Calculated properties

Task: estimate the r2SCAN+rVV10 on r2SCAN geometries result for one impact of a neutral 30 eV Ar atom on (0001) face of graphite (incident along the normal, aimed at a point 0.1 Å from the highest C atom, on a line that passes 0.10 Å from C at the top and 1.36 Å from C at the top, slab at 0 K, at the moment of the greatest force on the projectile) (remark: not checked against measurements; one trajectory, not a mean).
Answer: system potential energy measured from that of the unperturbed target and the free projectile 15.28 eV

Q: What does RPBE on r2SCAN geometries give for one impact of a neutral 14.3 eV Xe atom on bare Pt(111) (incident at 45° from the normal, on a line that passes 1.72 Å from Pt at the top and 1.99 Å from Pt at the top, slab at 0 K, at the moment of the greatest force on the projectile) (remark: not checked against measurements; one trajectory, not a mean)?
A: The system potential energy measured from that of the unperturbed target and the free projectile is 4.57 eV.

Q: What does RPBE on r2SCAN geometries give for one impact of a neutral 5 eV H atom on (100)-oriented Si slab with a 2×1 reconstruction and every dimer atom singly terminated by Br (incident along the normal, aimed at a point 0.1 Å from the highest Si atom, on a line that passes 0.77 Å from Br 2.1 Å above the top and 0.10 Å from Si at the top, slab at 0 K, at the moment of the greatest force on the projectile) (remark: not checked against measurements; one trajectory, not a mean)?
A: The system potential energy measured from that of the unperturbed target and the free projectile is 4.13 eV.

Q: What does r2SCAN meta-GGA give for one impact of a neutral 15 eV Ar atom on bare W(110) slab (incident along the normal, on a line that passes 0.87 Å from W at the top and 0.84 Å from W 2.1 Å below the top, slab at 0 K, at the moment of the greatest force on the projectile) (remark: not checked against measurements; one trajectory, not a mean)?
A: The system potential energy measured from that of the unperturbed target and the free projectile is 10.88 eV.